First-principles data

DFT (r2SCAN) gives double perovskite YBa₂SbO₆ a shear modulus of 86 GPa and a modulus of elasticity of 216 GPa.
DFT (r2SCAN) predicts that Be₂CaAs₂ (P3̄m1) has an atomic volume of 17.6 Å3/atom.
r2SCANh predicts that CaAl2O(BO3)2 (R-3c) has a theoretical bandgap of 6.35 eV.
DFT (r2SCAN) predicts that Cu₄Ca₃Ge₄ (Immm) has a shear modulus of 50 GPa and a modulus of elasticity of 124 GPa.
DFT (r2SCAN) predicts that YKO₂ (R3̄m) has a bulk elastic modulus of 89 GPa.
r2SCAN+U fit to orders gives BaFe2O4 (Cmc21) (transition: Néel) a mean-field Néel temperature T_N from energy mapping of 1281 K, a Curie-Weiss temperature from energy mapping of -1296 K, a magnon band width W_mag (fit to spin configurations) of 134 meV and a spin-wave velocity (total-energy mapping) of 37.1 km/s.
diffusion Monte Carlo on cohesion (with LDA's fixed nodes) gives TeF6 (Pnma) a DMC cohesive energy of 3.01 eV per atom.
DFT (r2SCAN) gives Al₂CoMn₂B₂ (Cmmm) a largest site-resolved magnetic moment of 2.33 Bohr magnetons, a saturation magnetization of 0.00 T, an absolute spin polarisation at the Fermi level of 0.00 % and an energy of the lowest non-ferromagnetic order relative to the ferromagnetic state of -56 meV per magnetic atom.
r2SCAN+U predicts that a double perovskite WNiCa₂O₆(111) slab has a surface formation energy of 1.23 J/m².
isotropic Eliashberg theory in r2SCAN predicts that Ir₇Sc₄Si₆ (Im3̄m) has a Tc obtained from the isotropic Eliashberg equations with the r²SCAN functional of 0.0 K.
r2SCAN+rVV10 gives Y₄Sr₃O₉ (R3) a theoretical density of 4.95 g/cm3, an E_hull (compound itself excluded from the hull) of 88 meV per atom and a cohesive energy of the solid of 6.57 eV per atom.
r2SCAN+U gives CaWO4 (I41/a) a shear modulus of 38 GPa and a modulus of elasticity of 99 GPa. Measurements on CaWO4 (I41/a) find a shear modulus of 37.4 GPa (scheelite, single crystal, 298 K, isotropic average) and a Young's modulus of 96 GPa.
DFT (r2SCAN) gives BeCdO₂ (I4̄2d) a theoretical density of 6.15 g/cm3, an E_hull (compound itself excluded from the hull) of 108 meV per atom and a cohesive energy of the solid of 4.65 eV per atom.
hybrid DFT (HSE06) predicts that Y2BeO4 (Pnma) has a net spin moment of 0.00 μB per atom.
DFT (r2SCAN) gives a Co₄MnTh(112̄1) slab (P6̄m2) a surface formation energy of 1.91 J/m².
DFT (r2SCAN) predicts that PtAg3 (Pm-3m) has an atomic volume of 16.6 Å3/atom.